First-principles data

Task: estimate the r²SCAN result for the V_As–H_i complex in zinc-blende AlAs (charge 0, C2v symmetry, local vibrational mode: the 3rd highest of 7, a bend or wag of H across its bonds to Al and Al) (remark: the cell may be too small; may depend on the cell's size and k-points).
Answer: share of the mode's kinetic energy (on the defect's H) 0.97 and angle of the motion from a ⟨110⟩ direction (for the defect's H) 0 degrees

Q: What does r²SCAN give for the C_O–N_O complex in ordered Hf0.5Zr0.5O2 in Pc (polar orthorhombic phase, Hf and Zr in alternate (001) planes, charge +3, at a 4-fold site of O and a 3-fold site of O, C1 symmetry, local vibrational mode: the 2nd highest of 3, mainly a stretch of O-C) (remark: the structure may be metastable in r2SCAN)?
A: The share of the mode's kinetic energy (on the defect's C) is 0.69, the share of the mode's kinetic energy (on an O 1.37 Å from the defect's C) is 0.27 and the share of the mode's kinetic energy (on the defect's N) is 0.02.

Task: estimate the r²SCAN result for the Al_Ga–N_i complex in wurtzite GaN (charge 0, C1 symmetry, local vibrational mode: the highest of 6, mainly a stretch of N-N).
Answer: share of the mode's kinetic energy (on the defect's N) 0.55, share of the mode's kinetic energy (on an N 1.37 Å from the defect's N) 0.44 and angle of the motion from the c axis (for the defect's N) 89 degrees

Task: estimate the r²SCAN result for the Al_La–V_O complex in hexagonal La2O3 in P-3m1 (charge +1, at a 6-fold site of O, C1 but nearly Cs symmetry, local vibrational mode: the 3rd highest of 4, mostly of atoms other than the defect's Al).
Answer: share of the mode's kinetic energy (on an O 1.81 Å from the defect's Al) 0.44, share of the mode's kinetic energy (on an O 1.80 Å from the defect's Al, the highest in share of 3 such) 0.21, share of the mode's kinetic energy (on an O 1.80 Å from the defect's Al, the 2nd highest in share of 3 such) 0.17, share of the mode's kinetic energy (on an O 1.80 Å from the defect's Al, the 3rd highest in share of 3 such) 0.11 and share of the mode's kinetic energy (on the defect's Al) 0.05

Q: What does r²SCAN give for the B_In–H_i complex in cubic InP in F-43m (charge -1, C3v symmetry, local vibrational mode: the highest of 7 found about its light atoms, mainly a stretch of B-H) (remark: the defect has a further local mode, which wasn't calculated)?
A: The share of the mode's kinetic energy (on the defect's H) is 0.92, the share of the mode's kinetic energy (on the defect's B) is 0.08 and the angle of the motion from a ⟨111⟩ direction (for the defect's H) is 0 degrees.

Q: What does r²SCAN give for Si on In's site next to Ti on In's site in bixbyite In2O3 in Ia-3 (charge +2, C1 symmetry, local vibrational mode: the 4th highest of 5 found about its light atoms, mostly of atoms other than the defect's Si)?
A: The share of the mode's kinetic energy (on an O 1.69 Å from the defect's Si, the lower in share of 2 such) is 0.05, the share of the mode's kinetic energy (on a nearby Ti) is 0.03 and the share of the mode's kinetic energy (on a nearby O, the 3rd highest in share of 3 such) is 0.03.

Q: What does r²SCAN give for the Si_Hf–Si_Hf complex in HfO2 in Pca21 (charge -2, C1 symmetry, local vibrational mode: the 7th highest of 7) (remark: may lie within the host's longitudinal optical band)?
A: The share of the mode's kinetic energy (on an O 1.68 Å from the defect's Si) is 0.33, the share of the mode's kinetic energy (on an O 1.69 Å from the defect's Si) is 0.24, the share of the mode's kinetic energy (on the defect's Si with the longer distance to its nearest O) is 0.10, the share of the mode's kinetic energy (on the defect's Si with the shorter distance to its nearest O) is 0.06, the share of the mode's kinetic energy (on an O 1.67 Å from the defect's Si) is 0.03 and the share of the mode's kinetic energy (on a nearby O) is 0.02.

Q: What does r²SCAN give for the N_O–P_Si complex in ZrSiO4 in I41/amd (charge -2, Cs symmetry, local vibrational mode: the 2nd highest of 3, in a phonon gap)?
A: The share of the mode's kinetic energy (on an O 1.62 Å from the defect's P, the higher in share of 2 such) is 0.28, the share of the mode's kinetic energy (on an O 1.62 Å from the defect's P, the lower in share of 2 such) is 0.28, the share of the mode's kinetic energy (on the defect's P) is 0.27 and the angle of the motion from the c axis (for the defect's P) is 90 degrees.

Task: estimate the r²SCAN result for the C_Si–C_Si complex in 4H-SiC in P63mc (4H polytype, charge +1, C1 symmetry, local vibrational mode: the 3rd highest of 5, mostly of atoms other than the defect's C and C, in a phonon gap).
Answer: share of the mode's kinetic energy (on a C 1.67 Å from the defect's C) 0.20, share of the mode's kinetic energy (on a C 1.69 Å from the defect's C) 0.13, share of the mode's kinetic energy (on a C 1.68 Å from the defect's C) 0.08 and share of the mode's kinetic energy (on the defect's C with the longer distance to its nearest C) 0.03

Task: estimate the r²SCAN result for the N_P–Te_P complex in zinc-blende GaP in F-43m (charge +1, Cs symmetry, local vibrational mode: the 2nd highest of 3).
Answer: share of the mode's kinetic energy (on the defect's N) 0.90 and angle of the motion from a ⟨110⟩ direction (for the defect's N) 1 degrees

Task: estimate the r²SCAN result for P on Te's site next to interstitial H in zinc-blende CdTe in F-43m (charge 0, C3v symmetry, local vibrational mode: the highest of 4, mainly a stretch of P-H) (remark: the structure may be metastable in r2SCAN).
Answer: share of the mode's kinetic energy (on the defect's H) 0.97, share of the mode's kinetic energy (on the defect's P) 0.03 and angle of the motion from a ⟨111⟩ direction (for the defect's H) 0 degrees

Task: estimate the r²SCAN result for the N_O–V_Zn complex in wurtzite ZnO in P63mc (charge +1, C1 symmetry, local vibrational mode: the 2nd highest of 3, in a phonon gap) (remark: the defect's name may not fit its relaxed structure).
Answer: share of the mode's kinetic energy (on the defect's N) 0.80, share of the mode's kinetic energy (on an O 1.24 Å from the defect's N) 0.05, share of the mode's kinetic energy (on a Zn 2.13 Å from the defect's N) 0.02 and angle of the motion from the c axis (for the defect's N) 70 degrees